When the SnPbS₂ (0 1 0) surface (C2/m) (4.1 Å film) is calculated with PBEsol, the ionization potential (IP) is 4.8 eV.
When a substitutional Tl impurity at the In site (TlIn) (site 2 of 2) in In₂YCsCl₆ (R3) (1 in 6) is calculated with r2SCAN (remark: doubtful: it includes the strain energy of another functional's geometry), the energy of substitution is -0.5 eV.
When TaNb2Mn3 (P4/mmm) is calculated with r2SCAN, the heat of formation is 0.0 eV/atom.
We ran r2SCAN+rVV10 on the Co₅IrSc₆ (0 1 0) surface (Cmmm) (13.1 Å film) (remark: doubtful: it includes the strain energy of another functional's geometry) and found that its specific surface energy is 2.1 J/m2.
We ran PBEsol on the Ga₃Co₇ (0 1 0) surface (C2/m) (4.0 Å film) and found that its near-Fermi-level density of states (DOS, window half-width ≈ 0.2 eV) is 1.329 states/eV per atom, its spin polarization around the Fermi energy is -60.34 % and its largest local magnetic moment (spin contribution) is 1.792 μ_B.
When a substitutional Re impurity at the Au site (ReAu) in A15 AuTa₃ (1 in 8) is calculated with r2SCAN, the lattice parameter a is 5.205 Å, the ⟨d⟩ from the doped site to its 12 NNs is 2.858 Å and the relative change in mean atomic volume is -0.337 %.
When the double perovskite MoFeCa₂O₆ (0 1 0) surface (11.0 Å film) is calculated with PET-OMat-S (machine-learned potential), the specific surface energy is 0.9 J/m2.
We ran r2SCAN+D4 on Ga₂In₃P₂Sb₃ (R3m) and found that its heat of formation is -0.2 eV/atom.
We ran r2SCAN+D3(BJ)-ATM+SOC on MgYSc2Zn4 (R-3m) and found that its near-Fermi-level density of states (DOS, window half-width ≈ 0.4 eV) is 0.598 states/eV per atom.
We ran PBEsol on the ThBaSb₂ (112̄0) surface (R3̄m) (4.6 Å film) and found that its ionization potential (IP) is 4.0 eV.
When a (112̄0)-oriented film of AuBa₃ (about 14 Å thick) is calculated with BEEF-vdW, the E_vac − EF is 2.6 eV.
We ran HSE06 on a substitutional Cu impurity at the Cd site (CuCd) in CdCs₂S₂ (Ibam) (1 in 6) and found that its calculated largest spacing between adjacent energy levels near the Fermi level is 1.515 eV, its calculated ε(lowest unoccupied) − ε(highest occupied) is 1.515 eV, its cell spin magnetic moment is 1 μ_B and its largest local magnetic moment (spin contribution) is 0.513 μ_B.
When a substitutional Te impurity at the Br site (TeBr) (next to 2 Mg and 1 Ni) in NiMg₂Br₆ (C2/m) (1 in 18) is calculated with LDA (remark: doubtful: it includes the strain energy of another functional's geometry), the energy of substitution is 2.6 eV.
When a substitutional Mo impurity at the Ti site (MoTi) in FeTiBa₂O₆ (Fm3̄m) (1 in 4) is calculated with r2SCAN, the lattice parameter a is 7.992 Å, the ⟨d⟩ from the doped site to its 6 NNs is 1.917 Å and the relative change in mean atomic volume is 1.877 %.
We ran vdW-DF-cx on the Ag₄Zr (0 0 1) surface (Immm) (21.8 Å film) and found that its near-Fermi-level density of states (DOS, window half-width ≈ 0.2 eV) is 0.466 states/eV per atom.
When a neutral B vacancy (site 1 of 2) in Ca4PrB3O10 (Cm) (36-atom cell) is calculated with PBEsol, the calculated largest spacing between adjacent energy levels near the Fermi level is 1.003 eV and the calculated ε(lowest unoccupied) − ε(highest occupied) is 0.043 eV.
We ran HSE06 on a neutral Co antisite on the Ta site (CoTa) in AlCoIrTa (P4mm) (32-atom cell, from the pure elements) (remark: doubtful: it includes the strain energy of another functional's geometry) and found that its E_form is 1.4 eV.
When RhSbO₄ (P2₁/c) is calculated with PBEsol, the average volume per atom is 11 Å³ per atom.
We ran r2SCAN on the CdMgSSe (1 0 0) surface (Pmn2₁) (8.3 Å film) and found that its ionization potential (IP) is 6.4 eV.
When Au substituting for Ni in Ni2VPO7 (Cm) (1 in 6) is calculated with r2SCAN+rVV10 (remark: doubtful: it includes the strain energy of another functional's geometry), the energy of substitution is 3.4 eV.
When the (110) surface of CePtBi (F-43m) (9.6 Å film) is calculated with MS1, the near-Fermi-level density of states (DOS, window half-width ≈ 0.2 eV) is 1.149 states/eV per atom, the spin polarization around the Fermi energy is 92.77 % and the largest local magnetic moment (spin contribution) is 0.917 μ_B.
We ran LDA on the (010) surface of In2AlF6 (C2/m) (10.8 Å film) and found that its near-Fermi-level density of states (DOS, window half-width ≈ 0.2 eV) is 0.061 states/eV per atom.
When a neutral Co antisite on the Mn site (CoMn) in CoMn₂Mo (Fm3̄m) (32-atom cell, from the pure elements) is calculated with PBEsol (remark: doubtful), the E_form is 0.5 eV.
When the Al₅P₂As₂Sb (0 1 0) surface (Cm) (8.0 Å film) is calculated with r2SCAN, the calculated Eg is 1.4 eV.
When the MgCaGe (0 0 1) surface (Pnma) (8.3 Å film) is calculated with LDA, the ionization potential (IP) is 2.6 eV.
We ran PBEsol on the (11-20) surface of AcTlSe2 (R-3m) (9.0 Å film) and found that its ionization potential (IP) is 4.2 eV.
When the Al₆RuSi₂ (101̄0) surface (P6̄2m) (5.8 Å film) is calculated with r2SCAN, the E_vac − EF is 4.0 eV.
We ran r2SCAN on Sc2N (R-3m) and found that its near-Fermi-level density of states (DOS, window half-width ≈ 0.2 eV) is 0.765 states/eV per atom.
We ran GFN1-xTB (tight binding) on a neutral Sn antisite on the Ge site (SnGe) (site 5 of 7) in SnGe₁₁ (Pmm2) (24-atom cell) and found that its near-Fermi-level density of states (DOS, window half-width ≈ 0.4 eV) is 0.072 states/eV per atom.
We ran HISS on a (101̄0)-oriented film of VMoC₂ (about 10 Å thick, with Ge for the outermost C) and found that its near-Fermi-level density of states (DOS, window half-width ≈ 0.2 eV) is 0.488 states/eV per atom.
When a substitutional Pd impurity at the B site (PdB) in zinc-blende BN (1 in 27) is calculated with PBEsol+DMFT, the largest long-lived d-shell local moment in the paramagnetic state is 0.394 μ_B and the largest instantaneous d-electron local moment is 1.103 μ_B.
We ran r2SCAN on LuB₁₂ (Fm3̄m) and found that its near-Fermi-level density of states (DOS, window half-width ≈ 0.4 eV) is 0.071 states/eV per atom.